- CrRh4AgGa2 (P4/mmm): r2SCAN volume per atom 14 Å³/atom
- Y2ScCrS6 (P21/c): r2SCAN volume per atom 20 Å³/atom
- C8H14CuN4O6 (P21): r2SCAN+rVV10 volume per atom 8 Å³/atom
- La2MnCuAs2O2 (P-4m2): r2SCAN volume per atom 19 Å³/atom
- Au4ZnIn2Sn3 (P3m1): r2SCAN volume per atom 23 Å³/atom
- CaLaON (Pmma): r2SCAN volume per atom 19 Å³/atom
- Ba5Sr2Ag (Pbam): r2SCAN volume per atom 56 Å³/atom
- SrCaY2 (P4mm): r2SCAN volume per atom 41 Å³/atom